DFT results

HLE17 predicts that Sr₄AgAuO₄F₂ in C2/m (remark: doubtful) has a direction-averaged hole mass mh (harmonic mean) of 6.613 m₀.
vdW-DF2 gives Cu₂InGaO₄ in R-3m (2/2 SL) (remark: doubtful: it includes the strain energy of another functional's geometry) a formation energy of -1.36 eV/atom.